Calculated properties

Formula, Space group, System, Theory, Remark, Surface energy [J/m2], measured
cubic gallium nitride (110), -, 8.1 Å thin film, PBEsol, -, 1.95, -
Na2ClF (110), #123, 8.0 Å thin film, PBE, -, 0.05, -
GeSiCSn, P3m1, "(11-20) surface, 7.4 Å film", PBEsol, -, 0.90, -
aluminum nitride (AlN), #216, "(110) surface plane, 15.6 Å thin film", MEAM (force field), -, 1.80, -
YScInN3 (010), #44, 4.7 Å thin film, PBE, -, 0.83, -
zinc-blende gallium phosphide (110), -, 21.1 Å thin film, PBE+D3, doubtful: it includes the strain energy of another functional's geometry, 0.97, "surface energy = 1.9 J/m² (zinc-blende, (110) face)"
HfTiO4, P21212, "(010) surface, 10.1 Å film", PET-OMAD-S+D3(BJ) (machine-learned potential), -, 1.68, -
MnFeNi2 (110), #47, 4.0 Å thin film, MEAM (force field), not the ground state, 1.86, -
PtCu4 (001), #71, 6.5 Å thin film, SevenNet-l3i5 (machine-learned potential), -, 1.86, -
MgGaN, P4/nmm, "(100) surface, 6.3 Å film", PET-OMat-S (machine-learned potential), -, 1.08, -
CoNiCu (100), #107, 4.9 Å thin film, EAM (force field), -, 1.98, -
L10 iron platinum (101), #123, 4.4 Å thin film, MEAM (force field), -, 2.27, -
ordered In0.25Al0.75 (0001), #194, 5.1 Å thin film, AM05, doubtful: it includes the strain energy of another functional's geometry, 0.61, -
Ti3MoN2 (010), #44, 4.1 Å thin film, PET-MAD-S 1.6 (machine-learned potential), -, 2.12, -
ferric oxide (Fe2O3), #167, "(0001) surface plane, 6.6 Å thin film", PBEsol, -, 1.40, Fe2O3 (R-3c): mean surface energy = 1.357 J/m²
CdZnSeTe (11-20), #156, 8.6 Å thin film, PBEsol, -, 0.29, -
α-cristobalite-like carbon dioxide (100), #92, 6.1 Å thin film, PBE, -, -0.68, -
ordered Ta0.5Nb0.5Te4 (100), #89, 6.6 Å thin film, PET-MAD-S 1.6 (machine-learned potential), -, 0.08, -
GeSiO4, Cmmm, "(100) surface, 9.2 Å film", MACE-MPA-0 (machine-learned potential), -, 1.20, -
scandium aluminate (ScAlO3), #161, "(11-20) surface plane, 10.2 Å thin film", MACE-MPA-0 (machine-learned potential), -, 1.42, -
Ta4N5, I4/m, "(001) surface, 6.4 Å film", r2SCAN, -, 1.61, -
ordered Sc0.8Al0.2N (010), #71, 6.7 Å thin film, RPBE, doubtful: it includes the strain energy of another functional's geometry, 1.03, -
rock-salt calcium telluride (001), #225, 18.9 Å thin film, PW91, doubtful: it includes the strain energy of another functional's geometry, 0.28, -
AgBiOTe, P4/nmm, "(100) surface, 4.1 Å film", PBEsol, -, 0.45, -
zinc-blende cadmium selenide (110), -, 8.8 Å thin film, PBEsol, doubtful: it includes the strain energy of another functional's geometry, 0.33, -
pyrite-type iridium oxide (110), -, 6.9 Å thin film, PBEsol, -, 2.20, -
RuNi2Al3 (100), #65, 8.1 Å thin film, PBEsol, -, 2.13, -
CsLaSi4, C2221, "(110) surface, 6.7 Å film", PET-OMat-S (machine-learned potential), -, 0.05, -
MnFeAl2 (110), #123, 6.1 Å thin film, PBEsol, -, 2.27, -
RuRh (001), #12, 8.2 Å thin film, r2SCAN, -, 2.75, -
Cu2AsBr (11-20), #156, 3.5 Å thin film, RPBE, doubtful: it includes the strain energy of another functional's geometry, 0.23, -
Ga3PAs2 (100), #44, 4.0 Å thin film, PET-OMat-S (machine-learned potential), -, 0.48, -